Calculated properties

Calculations on Sc2InN3 in C2/m with PET-OMat-S (machine-learned potential) yield a ΔH_f of -1.20 eV atom⁻¹.